Calculated properties

We ran MACE-MPA-0 (machine-learned potential) on Sb substituting for S (next to 2 In and 1 Sn) in In4SnS8 (space group R3m) (1 in 16) and found that its ΔE_sub is 1.39 eV.

We ran HSE06@PBE on a C substitutional on N (C_N) (site 1 of 3) in BaSi6N8 (space group Imm2) (with 12.5% carbon) and found that its theoretical largest spacing between adjacent energy levels near the Fermi level is 2.477 eV, its theoretical electronic gap between occupied and empty levels is 0.980 eV, its total spin moment per cell is 1 μ_B and its maximum spin magnetic moment on a single atom is 0.184 μ_B.